First-principles data

[r2SCAN+rVV10] a-Si3N4 with 4.3 NH2/nm² and 4.3 NH/nm², surface N atom (bonded to 3 Si, and to Zr of the adsorbate; 1.5 Å below the adsorbate-free surface's top heavy atom) beside intact adsorbed ZrCl4, surface coverage 0.86 nm⁻² (remark: one small patch, and a learned potential made the glass; the surface is metastable, as it has a lower form): shortest bond length N-Si = 1.79 Å, longest bond length N-Si = 1.85 Å, bond length N-Zr (to the adsorbate) = 2.34 Å